First-principles data

r²SCAN+U predicts that Ba<sub>2</sub>CuNbO<sub>6</sub> (space group Fm-3m, No. 225) has a B<sub>0</sub> of 149 GPa.
r²SCANh gives AgHg<sub>3</sub>NbO<sub>12</sub>Ti<sub>3</sub> (space group R3, No. 146) an atomic volume of 11.6 Å^3/atom.